Calculated properties

Within HSE06+D3(BJ), rhombohedral germanium phosphide (GeP) [R-3m] (remark: doubtful: it includes the strain energy of another functional's geometry) is found to have a relative energy E_rel (reference: P-3m1 structure) of 1.77 meV/atom.